Ba3CdTa2O9 in P-3m1
functional: DFT (r2SCAN)
formation energy: -3.06 eV per atom

orthorhombic K$_4$Sn$_3$Se$_8$ in Ccce
functional: r²SCAN+rVV10
formation energy: -0.94 eV per atom